Simulation summary

When α-arsenic telluride (C2/m) (shear strain of +4.5% between the [001] and [010] directions) is calculated with HSE06+D3(BJ), the calculated energy gap is 0.64 eV. When unstrained As2Te3 (C2/m) is measured, the band gap is 1.0 eV (298 K).